Calculated properties

Crystal, Space group, Theory, Remark, Result
EuSnS2, "Pmc2_1, #26", r2SCAN+rVV10, the magnetic order is undecided, max. atomic moment 6.79 μ_B; magnetic polarization J 0.00 T; absolute DOS spin polarization at EF 0.0 %; magnetic energy difference ΔE = E_other − EFM (lowest-energy other order) -2 meV per magnetic atom
Cs2Ag2F5, "P4/mmm, #123", r2SCAN+rVV10, the magnetic order is undecided, max. atomic moment 0.11 μ_B; magnetic polarization J 0.02 T; absolute DOS spin polarization at EF 3 %; magnetic energy difference ΔE = E_other − EFM (lowest-energy other order) 2 meV per magnetic atom
Sc3Au4C, "Immm, #71", r2SCAN, -, max. atomic moment 0.24 μ_B; magnetic polarization J 0.08 T; absolute DOS spin polarization at EF 1 %; magnetic energy difference ΔE = E_other − EFM (lowest-energy other order) 68 meV per magnetic atom
Na4NiOF4, "P4/nmm, #129", r2SCAN+U, -, max. atomic moment 1.66 μ_B; magnetic polarization J 0.00 T; magnetic energy difference ΔE = E_other − EFM (lowest-energy other order) -48 meV per magnetic atom
K3CuO3, P63/m, r2SCAN, -, max. atomic moment 0.77 μ_B; magnetic polarization J 0.17 T
Gd2Be2O5, "C2/c, #15", PBE, -, max. atomic moment 6.79 μ_B; magnetic polarization J 0.00 T; magnetic energy difference ΔE = E_other − EFM (lowest-energy other order) -4 meV per magnetic atom
Ti2CrH6, "Fm-3m, #225", r2SCAN, -, max. atomic moment 0.63 μ_B; magnetic polarization J 0.29 T; absolute DOS spin polarization at EF 40 %
Rb2MgMnH6, "P-3m1, #164", r2SCAN, -, max. atomic moment 0.82 μ_B; magnetic polarization J 0.00 T; magnetic energy difference ΔE = E_other − EFM (lowest-energy other order) -6 meV per magnetic atom
NaGe2VO6, C2/c, r2SCAN+U, -, max. atomic moment 1.52 μ_B; magnetic polarization J 0.00 T; magnetic energy difference ΔE = E_other − EFM (lowest-energy other order) -3 meV per magnetic atom
Cr(SO4)F, C2/c, r2SCAN+U, -, max. atomic moment 2.39 μ_B; magnetic polarization J 0.00 T; magnetic energy difference ΔE = E_other − EFM (lowest-energy other order) -3 meV per magnetic atom
MnVO4, "I4_1md, #109", r2SCAN+U, -, max. atomic moment 2.73 μ_B; magnetic polarization J 0.81 T; magnetic energy difference ΔE = E_other − EFM (lowest-energy other order) 20.7 meV per magnetic atom
Rb3Mn2Cl8, "Amm2, #38", r2SCAN+U, the magnetic order is undecided, max. atomic moment 4.22 μ_B; magnetic polarization J 0.26 T; absolute DOS spin polarization at EF 100 %; magnetic energy difference ΔE = E_other − EFM (lowest-energy other order) 0.0 meV per magnetic atom